Computed values

Task: estimate the DFT-PBE result for SnCO4 (Cc).
Answer: volume 13.4 Å³/atom